Computed values

- PdFeMn in I4mm, no. 107, [001], [100] shear strain component = +3.6%: DFT (PBE) calculated band gap 0.00 eV
- Ta5SbAs3 in Cm, no. 8, +2% biaxial strain in (001), no Poisson relaxation: r2SCAN meta-GGA electronic density of states near the Fermi level (within about 0.2 eV) 0.350 states/eV per atom
- SnRbCsBr2Cl4 in I-4m2, no. 119: DFT (PBE) calculated minimum direct band gap 2.030 eV
- Ga3Ge2 in P4/mbm, no. 127, at the lattice parameters of Hf3Ge2: r2SCAN meta-GGA calculated band gap 0.00 eV
- GaLaSe3 in R3c, no. 161: DFT (PBE) cell volume per atom 32.5 A^3/atom
- Al2InN3 in Cmc21, no. 36, (001) in-plane biaxial strain of +2%: r2SCAN meta-GGA hole effective mass (harmonic mean over directions) 0.617 mₑ, E_strained − E_unstrained 11.17 meV/atom, average in-plane normal stress (+ tensile, − compressive) 7.501 GPa
- NbTi2HfO8 in Imm2, no. 44: WC electronic density of states near the Fermi level (within about 0.4 eV) 0.457 states/eV per atom, spin polarisation in the vicinity of the Fermi level 30.05 %, maximum site-projected spin moment 0.279 Bohr magnetons
- Y2GeSiO7 in Cm, +1.5% biaxial strain in the (010) plane: DFT (PBEsol) calculated minimum direct band gap 4.240 eV
- CrO3 in Ama2, no. 40: optB88-vdW (remark: doubtful) hole effective mass (harmonic mean over directions) 2.219 mₑ
- InLi3 in Fm-3m, no. 225: PET-MAD-S 1.6 (machine-learned potential) formation energy from the elements -0.28 eV/atom
- InRhEu in Pnma, no. 62: PBE+U formation energy from the elements -0.50 eV/atom
- TiZr2HfO8 in Pm, no. 6, +3.6% [100] uniaxial strain, lateral dimensions fixed: DFT (PBE) CBM effective mass 1.30 mₑ